Computed values

gas-phase reaction SiH2(NMe2)2 → SiH(NMe2) + HNMe2 by CCSD(T)//PBE0-D3(BJ) (remark: not checked against measurements) -> one-step enthalpic barrier at 298 K 282.6 kJ mol⁻¹
the gas-phase ion-pair formation e⁻ + PHF2 → PF2⁺ + H⁻ + e⁻ by ωB97M-V//ωB97X-D3(BJ) (remark: not checked against measurements) -> thermochemical threshold at 0 K 11.12 eV
amorphous SiO2 with 4.1 OH per nm², MoCl5 adsorbed on a full inhibitor layer of trimethoxy(phenyl)silane (bound by SiPh(OMe)3 + H* → SiC8H11O2* + CH4O; 2.1 per nm²), 1.45 nm² cell, gas at 10 Pa by transition-state theory on r2SCAN+rVV10 (remark: not checked against measurements; one patch of a glass that a learned potential made; the slab has a lower form; with estimated vibrations) -> log10 θ_mol,eq (fractional, non-reactive) at 400 °C -8.5
the reaction Ti(N(CH3)2)2Cl* → Ti(N(CH3)2)Cl* + N(CH3)2* on Al-terminated γ-TiAl(110) by harmonic transition-state theory on RPBE//rev-vdW-DF2 (remark: may include the slab's own magnetism) -> log10(k1/s⁻¹), forward step, T = 200 °C 3.7, log10(k1/s⁻¹), forward step, T = 300 °C 5.2, log10(k1/s⁻¹), forward step, T = 400 °C 6.3, base-10 logarithm of the per-site reverse rate constant in s⁻¹ at 300 °C and unit coverages 5.3
beta-silicon nitride, Rh(i) center, ground-state configuration in each charge state by HSE (remark: the supercell may bias an open shell's anisotropy; it may have changed its form; not checked against measurements) -> change in defect formation energy at -1% strain under uniaxial stress along [100] for charge state 0, most favorable orientation -38 meV
MnP-type nickel monosilicide (No. 62), Fe(Ni) center by RPBE (remark: not checked against measurements) -> relaxation volume -0.5 Å^3, slope of the defect formation energy versus biaxial strain in the (001) plane (tensile positive) 58 meV/%, strain derivative of the defect formation energy under uniaxial tension along [100] -6 meV/%
the reaction RuO(OH)* → RuO2* + H* on Al-terminated RuAl(100) by optB88-vdW//rev-vdW-DF2 (remark: this method puts whole depositions too far uphill) -> reaction energy relative to isolated adsorbed species, without coadsorbate interactions -0.02 eV
gas-phase reaction InF(OH)2 → InF(OH) + OH by CCSD(T)//PBE0-D3(BJ) (remark: not checked against measurements) -> reaction enthalpy for bond cleavage at 298 K 345.0 kJ mol⁻¹